First-principles data

orthorhombic W3ZnCd2Al6 (space group Fmmm, no. 69); DFT (r2SCAN); crystal density: 8.849 g/cm3; average distance from each atom to its closest neighbor: 2.705 Å; lattice parameter along the a axis: 5.498 Å; lattice parameter b: 8.320 Å; unit cell dimension c: 16.47 Å; mean interatomic distance between zinc and its 12 nearest neighbouring atoms: 2.789 Å
tetragonal WMo2Pt (space group P42/mmc, no. 131); EAM (force field); lowest q = 0 optical phonon frequency ν_opt (minus sign if imaginary): 91.92 1/cm
rhombohedral ZnY2GeO6 (space group R-3, no. 148); DFT (PBEsol); calculated smallest direct gap: 3.763 eV
monoclinic V4Pt (space group C2/m, no. 12); BEEF-vdW; lowest q = 0 optical phonon frequency ν_opt (minus sign if imaginary): 96.61 1/cm
CsTlTaSI5 (space group Imm2); DFT (r2SCAN); ΔE_f: -1.07 eV/atom
orthorhombic Na2MgBrClI2 (space group Immm, no. 71); DFT (PBEsol); calculated smallest direct gap: 3.187 eV
Sr2CaO3 (space group P-3m1); SOGGA; lowest q = 0 optical phonon frequency ν_opt (minus sign if imaginary): 99.52 1/cm; ε_∞ (isotropic average): 3.939; long-wavelength index of refraction (isotropic average): 1.985; double refraction (n_e − n_o): 0.001
tetragonal YCo2P2 (space group I4/mmm, no. 139); DFT (PBEsol); ΔE_f: -1.14 eV/atom